Computed values

compound & space group & method & remark & result \\
\hline
Hf2S2SeTe & P3m1 & LDA+SOC & doubtful: it includes the strain energy of another functional's geometry & formation energy from the elements -1.35 eV/atom \\
MgHg3S3Se & R3m & PBEsol & - & lowest optical phonon frequency at Γ (imaginary shown as negative) 20.37 1/cm; lattice thermal conductivity at room temperature, averaged over x, y and z 1.336 W/mK; lattice thermal conductivity perpendicular to the c axis at room temperature 1.747 W/mK; isotopically pure lattice thermal conductivity κ_pure at room temperature, averaged over x, y and z 1.354 W/mK \\
Na2HgSiSe4 & I-42m & HSE06 & - & formation energy from the elements -0.75 eV/atom \\
Zr8Co3Ni & P422 & PBEsol & - & longitudinal sound speed in the polycrystalline material 4.657 km s⁻¹; S-wave velocity of the polycrystalline material 1.893 km s⁻¹; Debye temperature from elastic constants 245.3 K \\